Calculated properties

r2SCAN with HSE06's shift predicts that a-AsTeSe (atomic ratio As:Te:Se = 35:24:41) (remark: a learned potential made the glass; this method failed a lab check: Tauc gap, between like materials) has a calculated Tauc optical gap of 1.05 eV.
r2SCAN with HSE06's shift predicts that amorphous Hf59Si41 oxide (remark: a learned potential made the glass) has a calculated Tauc optical gap of 5.90 eV and a real part of the refractive index at 633 nm of 1.840.
r2SCAN with HSE06's shift gives a-Hf–Ba–Al–O–N (29.9 at.% Hf, 5.2 at.% Ba, 1.8 at.% Al, 53.6 at.% O and 9.5 at.% N) (remark: a learned potential made the glass) a calculated Tauc optical gap of 4.01 eV and a real part of the refractive index at 633 nm of 2.120.
r2SCAN with HSE06's shift predicts that a-Si–Y–O–N (29.9 at.% Si, 4.9 at.% Y, 61.3 at.% O and 3.9 at.% N) (remark: a learned potential made the glass) has a calculated Tauc optical gap of 6.07 eV and a real part of the refractive index at 633 nm of 1.572.
r2SCAN with HSE06's shift gives amorphous Al81Zr19 oxide (remark: a learned potential made the glass) a calculated Tauc optical gap of 5.56 eV and a real part of the refractive index at 633 nm of 1.809.
r2SCAN with HSE06's shift predicts that a-Hf–La–Si–O (20.1 at.% Hf, 11.3 at.% La, 3.9 at.% Si and 64.8 at.% O) (remark: a learned potential made the glass) has a calculated Tauc optical gap of 5.65 eV and a real part of the refractive index at 633 nm of 1.987.
r2SCAN with HSE06's shift gives a-Si–Ca–O (28.6 at.% Si, 7.1 at.% Ca and 64.3 at.% O) (remark: a learned potential made the glass) a calculated Tauc optical gap of 6.84 eV and a real part of the refractive index at 633 nm of 1.528.
r2SCAN with HSE06's shift gives a-SiSbSe (atomic ratio Si:Sb:Se = 24:17:59) (remark: a learned potential made the glass; this method failed a lab check: Tauc gap, between like materials) a calculated Tauc optical gap of 1.74 eV.
r2SCAN with HSE06's shift predicts that amorphous Al35Si35K25Sr5 oxide (remark: a learned potential made the glass) has a calculated Tauc optical gap of 5.82 eV and a real part of the refractive index at 633 nm of 1.514.
r2SCAN with HSE06's shift predicts that a-Al–Hf–Si–O (18.2 at.% Al, 13.1 at.% Hf, 5.1 at.% Si and 63.6 at.% O) (remark: a learned potential made the glass) has a calculated Tauc optical gap of 6.02 eV and a real part of the refractive index at 633 nm of 1.842.
r2SCAN with HSE06's shift predicts that amorphous Ba34Zr8Te58 oxide (remark: a learned potential made the glass) has a calculated Tauc optical gap of 3.81 eV and a real part of the refractive index at 633 nm of 1.969.
r2SCAN with HSE06's shift gives a-Si–Al–Sr–Zr–O–N (13.2 at.% Si, 9.8 at.% Al, 9.8 at.% Sr, 9.8 at.% Zr, 32.2 at.% O and 25.3 at.% N) (remark: a learned potential made the glass) a calculated Tauc optical gap of 3.79 eV and a real part of the refractive index at 633 nm of 1.993.